At the HSE06 (partly with r²SCAN force constants) + T-matrix and Boltzmann transport level, a substitutional Ca impurity at the Si site (CaSi) in 4H-SiC (4H phase, silicon k position, q = -2, 1×10²⁶ defects/m³, 300 K, relaxation-time approx., no scattering by free electrons or holes) (remark: the same calculation in r2SCAN missed its lab check on dopants that give free carriers; the defect's scattering is probably a little low; from a small supercell, whose images affect the defect strongly) shows a phonon frequency (below which 50% of the heat is carried) of 2.6 THz and a phonon mean free path (below which 50% of the heat is carried) of 1600 nm.